formula	symmetry	theory	remark	mean electron mass [m_e]
Cd4HgTe5	R3m, #160	r²SCAN+D3(BJ)	-	0.06
Al4AsP2Sb	Pmm2, #25	GGA-PBEsol	-	0.27
BS3Sc	C2/m, #12	GGA-PBEsol	doubtful: two programs disagree under PBEsol	2.17
Ga3BN2P2	P-4m2	DFT-LDA	-	0.17
Sc5Al3N8	Immm	r²SCAN	-	0.32
MoSe6SnZr	R3, #146	HSE	doubtful: the gap is so narrow that the bands may be inverted	0.73
InSiTe3	R-3	r²SCAN+rVV10	-	0.33
BrTeY	Pmmn, #59	SOGGA11	-	1.89
CaFI	P4/nmm, #129	GGA-PBEsol	-	0.60
BeCdHgTe3	P3m1, #156	rMGGAC	-	0.16
Ag3S3TaTe	R3m, #160	BEEF-vdW	doubtful	0.52
AuCu2PSe4	I-42m, #121	HLE17	-	0.07
Ba4InP4Tl3	Cm, #8	GGA-PBEsol	doubtful	1.07
S2Sb2Se	R3m, #160	v2-sregTM	-	0.27
CdCsLiS2	P3m1, #156	DFT-LDA	-	0.21
Na2Rb2Te4Ti	C222, #21	v2-sregTM	doubtful	1.99